Calculations on intermetallic AgZnAl<sub>2</sub> (#12) with DFT (r2SCAN) yield a real permittivity ε′ at 633 nm of -24 and an optical dielectric constant (imaginary part, 633 nm) of 22. Calculations on the francium copper fluoride Fr<sub>4</sub>Cu<sub>3</sub>F<sub>10</sub> (#12) with DFT (r2SCAN) yield a Cu 3d orbital occupancy per atom of 9.1, a Cu 3d-band center vs. VBM (occupied states) of -2.43 eV, a F 2p orbital occupancy per atom of 5.8 and a F 2p-band center vs. VBM (occupied states) of -4.06 eV. Calculations on Ag2TeO4 (Pbam) with DFT (r2SCAN) yield an elastic stiffness constant C<sub>44</sub> of 13.2 GPa, an elastic stiffness constant C<sub>55</sub> of 6.3 GPa and an elastic stiffness constant C<sub>66</sub> of 16.1 GPa. With DFT (r2SCAN), we obtain for LiAcNH (#129) a ΔE<sub>f</sub> of -0.92 eV/atom.